| Formula | Symmetry | Method | Magnetic moment [μB/atom] |
|---|---|---|---|
| Co<sub>3</sub>Ge<sub>4</sub>La<sub>2</sub>Ru | P-4m2, #115 | PBEsol | 0.1 |